Calculated properties

Within MACE-MPA-0 (machine-learned potential), intermetallic V4MoAl in P4/mmm, no. 123 (under an applied pressure of 4 GPa) is found to have an atomic volume of 13.7 Å³/atom.